Calculated properties

[r2SCAN meta-GGA] zinc blende ZnSe, Li(Zn)–In(Zn) center, in the q = 0 charge state: Bader effective charge of an individual Se atom at a distance of 1.5 Å from the defect center = -0.86 e, average net Bader charge of 2 selenium atoms at a distance of 3.2 Å from the defect centre = -0.90 e, average net Bader charge of 2 selenium atoms at a distance of 3.3 Å from the defect centre = -0.79 e, Bader effective charge of an individual Se atom at a distance of 4.2 Å from the defect center = -0.90 e, Bader effective charge of an individual Se atom at a distance of 4.4 Å from the defect center = -0.79 e, average net Bader charge of 2 zinc atoms at a distance of 4.5 Å from the defect centre = 0.80 e